Calculated properties

[optB88-vdW//rev-vdW-DF2] SiH2Cl2* → SiHCl2* + H* step on PtSi(011) with Si termination, axes b < a < c, and 17.7 Pt per nm² preadsorbed, 1.58 nm² cell (remark: the same calculation in rev-vdW-DF2 missed its lab check on clean surfaces' barriers; an adsorbed state may be short-lived; it may split as it lands): forward barrier Ea,fwd, referenced to the adsorbed reactant = 0.06 eV
[rev-vdW-DF2] formation of 2 H* from surface-bound H2 on the (110) facet of Mo with an adlayer of 1.7 acetylacetonate ligands per nm², 1.75 nm² cell, acac: acetylacetonate (remark: this method missed its lab check on clean surfaces' barriers; the search may have missed a lower arrangement of the layer; the clean surface's cell may differ in width): transition-state destabilisation relative to the clean surface, both energies referenced to the gas (positive = less stable) = 0.03 eV
[optB86b-vdW on r2SCAN geometries] AlMo3 (Pm-3n), Mg diffusion via vacancies, on Mo's site, paired with a vacancy of Mo (remark: not checked against measurements): impurity–vacancy binding energy (positive if attractive) = 1.06 eV
[a mean-field microkinetic model on r2SCAN+rVV10//rev-vdW-DF2 (worse than guessing on published processes)] thermal ALD of MoSi2 on Si-terminated tetragonal MoSi2(112) from Mo(N(CH3)2)4, then Si2Cl6, then H2, doses: 10 Pa for 2 s then 100 Pa for 10 s then 100 Pa for 10 s, with 5 s purges (remark: this model missed its lab check; growth from the precursor alone may be false; the model has no sink for the precursor's carbon, so any that stays limits growth; unlimited, CVD-like growth from an endless supply of gas, off the film's composition, with solid Mo2C favoured): net growth per cycle of molybdenum at a deposition temperature of 300 °C = 12 atoms/nm²
[r2SCAN+rVV10//rev-vdW-DF2] the reaction SiBr3CH3* → SiBr3* + CH3* on Si-terminated TiSi(210) (axes b < c < a) (remark: the same calculation in rev-vdW-DF2 missed its lab check; only an estimate, as no saddle converged): forward barrier Ea,fwd, referenced to the adsorbed reactant = 1.01 eV, energy of the activated complex relative to the reactant in the gas phase = 0.23 eV
[RPBE//rev-vdW-DF2] CH2CHCC adsorbed on Rh(100) (remark: the same calculation in rev-vdW-DF2 missed its lab check): energy of formation from CH4(g) and H2(g) = 4.95 eV
[RPBE] Ti substituting for Sc at the coincidence interface of Al3Sc(111) with Ru(0001), one solute atom per 0.87 nm², matched at 3:13 surface cells, rotated by 16.1°, Ru strained by 2.7% and 2.7% (remark: the same calculation in r2SCAN missed its lab check; an idealized interface, with no sites tried inside the Ru; the conductor would break within itself first): change in ideal work of separation per segregant atom, Rice-Wang thermodynamic model, segregant on the Ru fracture surface (negative if embrittling) = 1.74 eV
[r2SCAN+rVV10//rev-vdW-DF2] Al(EtCp)Cl2 adsorbed on Al-terminated NiAl(100) (remark: the same calculation in rev-vdW-DF2 missed its lab check on binding energies; an adsorbate's ring lies on the surface, and has nearly left its metal): ΔG of adsorption at 200 °C and a pressure of 10 Pa, harmonic adsorbate model = -2.14 eV, ΔG of adsorption at 300 °C and a pressure of 10 Pa, harmonic adsorbate model = -1.85 eV, ΔG of adsorption at 400 °C and a pressure of 10 Pa, harmonic adsorbate model = -1.56 eV
[r²SCAN] amorphous InGaZnO_x (In/Ga/Zn molar ratio 1/2/1), O atom (bonded to 1 In, 2 Ga and 1 Zn; 2.96 Å from the defect) at an O vacancy with one H 3.3 Å away (charge -1; as H on metal; the missing O was bonded to 2 Ga and 1 Zn; the metals nearest to the vacant site are In at 1.5 Å, Ga at 1.8 Å, Zn at 2.1 Å, In at 3.2 Å and Ga at 3.3 Å) (remark: not checked against measurements; a learned potential made the glass; metals trap two of the electrons, and in HSE06 such forms are almost never as stable as charge +1; without the cell's charged background, about 0.2 eV higher per unit of positive charge; with the core hole its sign may differ): initial-state O 1s binding energy relative to the average for oxygen in the defect-free film = 0.19 eV, O 1s binding energy shift without final-state effects, relative to the same atom in the absence of the defect = -0.03 eV
[PBEsol ΔSCF on r2SCAN+rVV10 geometries] clean MgO(100), Cl atom (in Cl3Ti; bonded to Ti, and to Mg of the surface) of the adsorbed product of the step TiCl4 → TiCl3* + Cl*, coverage 0.71 per nm² (remark: its lab check passed, but had no case like this; the product may have lower forms): binding energy Eb of the chlorine 2p3/2 level with respect to the vacuum level of the surface without adsorbates (calibrated to one measured line) = 202.57 eV
[LAK on r2SCAN geometries] a-GaZnO (Ga:Zn = 1:5), O atom (bonded to 1 Ga and 3 Zn; 3.60 Å from the defect) at interstitial H (charge -1; as a hydroxyl; nearest metals Zn at 2.4 Å, Zn at 2.4 Å, Zn at 2.5 Å, Ga at 2.6 Å and Zn at 2.8 Å) (remark: such values missed their lab check; a learned potential made the glass; metals trap two of the electrons, and in HSE06 such forms are almost never as stable as charge +1): ¹⁷O quadrupole coupling constant (C_Q) = 4.02 MHz
[r2SCAN ΔSCF on r2SCAN+rVV10 geometries] Ir(111)-(2×2) with 0.25 ML of O in fcc sites, In atom (bonded to 3 Cl, and to 3 Ir of the surface) of intact adsorbed InCl3, coverage 0.98 per nm² (remark: not checked against measurements; partly dissociated, with a bond stretched by over 18%): XPS chemical shift of In 3d5/2 vs. In bonded to 3 Cl in InCl3(g) (adsorbate-free surface work function added) = -3.43 eV, indium 3d5/2 chemical shift (initial-state part, relative to indium bonded to 3 Cl in InCl3 vapour, after adding the work function of the surface without adsorbates) = -0.52 eV, final-state (FS) term of the In 3d5/2 CLS (ref. In bound to 3 Cl in InCl3 gas, adsorbate-free surface WF added) = -2.91 eV
[PBEsol on HSE06 geometries] bixbyite indium sesquioxide, Mg_In-Sn_In, charge +1, spin 1/2, on the In site with 6 O at a mean 2.18 Å and the In site with 6 O at a mean 2.19 Å, about C1 symmetry, nucleus: In with 5 O at 2.09 to 2.19 Å, 2.6 Å from the atom with the most spin: e²Qq/h of ¹¹⁵In = -115 MHz, Voronoi spin population of the atom = 0.000 electrons
[r2SCAN+rVV10] H-terminated Si(111), reaction Ga(CH3)3(g) + H* → Ga(CH3)2* + CH4(g) (exchange with a surface group; the two bonds swap partners) at a surface Si atom, 1.15 nm² cell: Ga–Si distance for the bond formed in the reaction, in the product = 2.41 angstrom
[HSE06] ordered Hf0.5Zr0.5O2 (Pc), Rh_Hf defect, polar orthorhombic phase, Hf and Zr in alternate (001) planes, charge 0, spin 1/2, about C1 symmetry, nucleus: Zr with 7 O at 2.06 to 2.29 Å, 3.62 Å from the atom with the most spin (remark: hardly checked against measurements for such a metal; the isotropic part is numerically unsure by about 3 MHz; the isotropic part lacks core polarization): ⁹¹Zr principal hyperfine coupling constant of smallest magnitude = -10.3 MHz, intermediate-magnitude principal value of the ⁹¹Zr hyperfine tensor = -10.4 MHz, zirconium-91 principal hyperfine coupling (largest in magnitude) = -17.6 MHz
[PBEsol ΔSCF on r2SCAN+rVV10 geometries] hydroxylated α-Al2O3(1-102) (4.1 terminal OH/nm², 4.1 bridging OH/nm²), O atom (bonded to C, and to Al of the surface; accepting an H bond from O) of intact adsorbed acetic acid, coverage 0.82 per nm² (remark: a bond of the surface opens): binding energy Eb of the oxygen 1s level with respect to the vacuum level of the surface without adsorbates (calibrated to one measured line) = 536.50 eV, binding energy offset of the oxygen 1s photoemission peak from the substrate's own peak = 0.63 eV